PBEsol gives Co₃Mn₄Ni (110) in No. 123 (t_film = 8.0 Å) a density of electronic states g(E) within roughly 0.2 eV on either side of the Fermi level of 1.107 states/eV per atom and a highest spin magnetic moment among all atomic sites of 3.473 μ_B.
PBEsol gives Ge₃Pd₂Sc₂ (010) in No. 63 (t_film = 8.8 Å) a density of electronic states g(E) within roughly 0.2 eV on either side of the Fermi level of 0.585 states/eV per atom.
r2SCAN gives In₇Pd₂Sc (100) in No. 139 (t_film = 6.8 Å) a density of electronic states g(E) within roughly 0.2 eV on either side of the Fermi level of 0.585 states/eV per atom.
r2SCAN+SOC predicts that SrRuSn3 in I4mm has a density of electronic states g(E) within roughly 0.2 eV on either side of the Fermi level of 0.677 states/eV per atom.
LDA predicts that Al₅CoCu₃Ni (110) in No. 99 (t_film = 4.1 Å) has a density of electronic states g(E) within roughly 0.2 eV on either side of the Fermi level of 0.527 states/eV per atom and a highest spin magnetic moment among all atomic sites of 0.000 μ_B.
PBEsol gives MnPt₆Ti₅ (001) in No. 71 (t_film = 17.6 Å) a density of electronic states g(E) within roughly 0.2 eV on either side of the Fermi level of 1.023 states/eV per atom, a spin polarisation near the Fermi level of -0.17 % and a highest spin magnetic moment among all atomic sites of 2.576 μ_B.
HSE06 gives AlNiPdRh (110) in No. 216 (t_film = 4.2 Å) a density of electronic states g(E) within roughly 0.2 eV on either side of the Fermi level of 0.382 states/eV per atom, a spin polarisation near the Fermi level of -15.76 % and a highest spin magnetic moment among all atomic sites of 1.228 μ_B.
HSE06 gives BiInN₂Ti₄ (112̄0) in No. 187 (t_film = 4.8 Å) a density of electronic states g(E) within roughly 0.2 eV on either side of the Fermi level of 0.400 states/eV per atom.